{"compound": "Mg adatom on Cu(100)", "method": "transition-state theory on r²SCAN+rVV10", "remark": "this method missed its lab check on barriers", "hopping rate per path in the easiest direction at 25 °C [s⁻¹]": 7.4e+07, "hopping rate per path in the easiest direction at 100 °C [s⁻¹]": 6.7e+08, "hopping rate per path in the easiest direction at 250 °C [s⁻¹]": 8.1e+09, "hopping rate per path in the easiest direction at 400 °C [s⁻¹]": 3.3e+10}
{"compound": "single ruthenium adatom on ruthenium (0001) with copper on a quarter of the top-layer lattice sites", "method": "transition-state theory on PBEsol with r²SCAN+rVV10's prefactor", "remark": "not checked against measurements; the added element's arrangement is assumed", "hopping rate per path in the easiest direction at 25 °C [s⁻¹]": 4.8e-10, "hopping rate per path in the easiest direction at 100 °C [s⁻¹]": 1.3e-05, "hopping rate per path in the easiest direction at 250 °C [s⁻¹]": 1.5, "hopping rate per path in the easiest direction at 400 °C [s⁻¹]": 910}
{"compound": "single molybdenum adatom on molybdenum (110) with copper on a quarter of the top-layer lattice sites", "method": "transition-state theory on PBEsol with r²SCAN+rVV10's prefactor", "remark": "not checked against measurements; the added element's arrangement is assumed", "hopping rate per path in the easiest direction at 25 °C [s⁻¹]": 0.00014, "hopping rate per path in the easiest direction at 100 °C [s⁻¹]": 0.25, "hopping rate per path in the easiest direction at 250 °C [s⁻¹]": 1300, "hopping rate per path in the easiest direction at 400 °C [s⁻¹]": 140000}
{"compound": "a single W adatom on W(110) with Ni in a quarter of its top layer", "method": "transition-state theory on RPBE with r²SCAN+rVV10's prefactor", "remark": "not checked against measurements; the added element's arrangement is assumed", "hopping rate per path in the easiest direction at 25 °C [s⁻¹]": 4.6e-11, "hopping rate per path in the easiest direction at 100 °C [s⁻¹]": 1.7e-06, "hopping rate per path in the easiest direction at 250 °C [s⁻¹]": 0.29, "hopping rate per path in the easiest direction at 400 °C [s⁻¹]": 220}